Simulation summary

| compound | case | method | remark | work function [eV] |
|---|---|---|---|---|
| MoReS4 | nanosheet, biaxial strain ε∥ = +1.6% | WC | - | 4.46 |
| NbWS2Se2 | nanosheet | DFT (PBE) | - | 5.60 |
| WVS4 | nanosheet, biaxial strain ε∥ = +2.4% | r2SCAN meta-GGA | - | 6.07 |
| TiCl3 | nanosheet | DFT-LDA | - | 5.40 |
| MoTaSe4 | sheet, on the lattice of HfTaSe4 | DFT (PBE) | - | 4.97 |
| TiMoSeTe3 | nanosheet | HSE06 hybrid DFT | doubtful: this k-mesh is coarse for a metal | 5.11 |
| Re2SSe3 | nanosheet, lattice parameters set to W2SSe3 values | DFT (PBE) | doubtful | 4.36 |
| Au3Ga3S2Se4 | nanosheet | DFT (PBEsol) | doubtful | 4.90 |
| TaWS4 | nanosheet, biaxial strain ε∥ = +2.4% | DFT (PBE) | - | 5.90 |
| HfZrSn2Te8 | nanosheet | HSEsol | doubtful: this k-mesh is coarse for a metal | 5.45 |
| ReSSe | nanosheet | DFT (PBE) | doubtful | 4.33 |
| ReMoS2Se2 | nanosheet | DFT (PBEsol) | - | 4.44 |